DFT results

When Ta₃Nb₂VAs₃P₃ [C2, #5] is calculated with DFT (PBEsol), the bulk modulus is 192 GPa.
We ran r2SCAN meta-GGA on Sn₆Ge₁₄As [Cm, #8] (two dopants in close proximity) (remark: doubtful) and found that its interaction energy of the pair (negative for attraction) is 0.077 eV.
When Pd₄Ni₂Si₅Ge₃ [Cm, #8] is calculated with r2SCAN meta-GGA, the density is 6.990 g/cm³, the mean distance to the nearest neighbour is 2.388 Å, the lattice constant a is 18.23 Å, the lattice constant b is 3.722 Å, the lattice constant c is 6.344 Å and the β of the conventional cell is 95.80 °.
We ran HSE06 hybrid DFT on a TiNb₃(110) slab [Fm3̄m, #225] (18.4-Å-thick slab) and found that its computed band gap is 0.00 eV.
When a Ba₂GaSnAs(100) slab [P2₁/m, #11] (7.5-Å-thick slab) is calculated with DFT (PBEsol), the surface energy is 0.29 J/m2.
When the point defect In_{Cd} in Ba₂CdSe₃ [Pnma, #62] (substituted fraction x = 1/8) is calculated with r2SCAN meta-GGA (remark: doubtful), the substitution energy is 0.85 eV.
When the point defect v_{Mo}× (site 1 of 3) in NbMo₃S₄Se₄ [Pmm2, #25] (24-site supercell) is calculated with HSE06+D3(BJ), the density of states within about 0.4 eV of the Fermi level is 0.473 states/eV per atom.
When a (010) film of Sr3PdCu (about 8 Å thick (on the ordered crystal's own axes), with Ba for the outermost Sr) is calculated with HSE06 hybrid DFT (remark: doubtful: this k-mesh is coarse for a metal), the work function is 2.30 eV.
We ran r2SCAN meta-GGA on BiSbV₂O₈ [I4̄, #82] and found that its formation energy is -2.04 eV/atom.
We ran BEEF-vdW on Au4InSnSb2 [Fmmm] and found that its computed band gap is 0.00 eV.
We ran HSE06 hybrid DFT on a CoAgAl₂(100) slab [I4̄m2, #119] (5.5-Å-thick slab) and found that its computed band gap is 0.00 eV.
We ran r²SCAN+D3(BJ) on ordered Hf₀.₅Zr₀.₅N [Pmmn, #59] and found that its volume is 11.7 Å³/atom.